Simulation summary

bare β-Si₃N₄ (0001) surface, Si atom (bonded to 2 H and 2 N, and to N of the surface) of intact adsorbed SiH2(NHtBu)2, adsorption density 0.67 nm⁻² | HSE06 ΔSCF on r²SCAN+rVV10 geometries (remark: its lab check passed, but had no case like this; the surface is metastable, as it has a lower form; partly dissociated, with a bond stretched by over 18%; at best metastable, as a reacted form is lower) | Si 2p3/2 BE (vs. E_vac of the adsorbate-free surface, one-point calibration to experiment): 106.75 eV | ΔE_B(Si 2p3/2) relative to the substrate line: -0.07 eV